[RPBE ΔSCF on r2SCAN+rVV10 geometries] bare RuAl(110), surface Ru atom (bonded to H, 6 Al and 4 Ru; level with the adsorbate-free surface's top heavy atom; one of 3 alike) beside reacted SiH3(NEt2) (split into C4H11NSi (on Al and Ru) and 2 × H (on Ru)), coverage 1.00 per nm² (remark: its lab check passed, but had no case like this; other products may be lower): ΔEB(Ru 3d5/2) relative to the substrate line = -0.03 eV